DFT results

We ran PBEsol on the band of the symmetric Si-Cl stretch of Cl bonded to Si (mixed with the skeletal bend at Si bonded to two Cl, O and Si; the 3rd highest in wavenumber of 3 such; one mode per cell) at the reacting site before the step O-Si(SiCl3)Cl2* + H2O → O-Si(SiCl3)Cl(OH)* + HCl (earlier: Si2Cl6 binds at O-H and loses Cl as HCl; SiCl3 = trichlorosilyl) on amorphous InGaZnO4 with 6.9 OH/nm² (cell covering 1.2 square nanometres) (remark: not checked against measurements; one small patch, and a learned potential made the glass; rough, from few k-points) and found that its integrated IR absorption intensity per cell, summed over both in-plane polarisations is 13 km/mol.